First-principles data

SnAlO3 in P-31m / r2SCAN / conduction-band effective mass 0.35 m0
HInSe2 in R3m / PBEsol / calculated band gap 0.8 eV